Computed values

LDA on r2SCAN+rVV10 geometries run on isolated slab with 8 metal-atom layers built from bulk ferroelectric Pca21 ZrO2 in the (101) orientation, c-axis polarization, substitution of 2 F for one O on both sides of the slab (3 per side, cell area 37 Å²) (remark: not checked against measurements; includes the effect of the field from its faces' net charge; it may have no barrier to the lower form; only metastable) finished: excess energy normalised to surface area, averaged over both sides, taking the crystal and free HF and H2O at 0 K as zero = -0.837 J m⁻², energy with respect to the bulk monoclinic (P21/c) phase and isolated HF and H2O molecules at 0 K = -201.9 meV per cation, reaction energy ΔE_r of the pristine film with HF, releasing H2O, per O replaced by 2 F (negative if favourable) = -2.206 eV